| crystal | case | functional | remark | log10 of the uptake rate on Cu(111) over that on SiOCH (150 °C) | log10 of the uptake rate on Cu(111) over that on SiOCH (250 °C) | log10 of the uptake rate on Cu(111) over that on SiOCH (350 °C) |
|---|---|---|---|---|---|---|
| bare Cu(111) surface versus a methylated amorphous SiO2 surface used to model SiOCH, with 2.8 Si-CH3 and 1.4 OH per nm² | initial uptake of hydridodimethylaluminium with no inhibitor, p_precursor = 10 Pa | transition-state theory on rev-vdW-DF2//r2SCAN+rVV10 (no better than guessing on published processes) | this method missed its lab check on sticking probabilities; first steps on ideal surfaces, not a film's selectivity; one patch of a glass that a learned potential made; the slab may have a lower form; this approach missed its lab check on selectivity; uptake on Cu(111) may be too high | 0.0 | 0.0 | 0.3 |